Computed values

Crystal  Case  Theory  Remark  Isotropic ¹¹⁵In hyperfine coupling [MHz]  Principal ¹¹⁵In hyperfine value (smallest in size) [MHz]  Principal ¹¹⁵In hyperfine value (middle in size) [MHz]  Principal ¹¹⁵In hyperfine value (largest in size) [MHz]
a-InGaZnO₄ (cooling rate 270 K/ps)  In atom (neighbours O at 2.02, 2.11, 2.16, 2.20 and 2.26 Å; nearest metal Zn at 3.03 Å; 5.02 Å from the defect) at an O vacancy (charge +1; the missing O was bonded to 2 In and 2 Zn; nearest metals Zn at 1.9 Å, In at 2.2 Å, In at 2.3 Å, Zn at 2.5 Å and Zn at 3.2 Å)  HSE06 on r2SCAN geometries  not checked against measurements; a learned potential made the glass; this method's Ga and In couplings were 30 to 70% too small in two measured radicals; the isotropic part lacks core polarization; this form is never the stable one in HSE06  108  105  105  113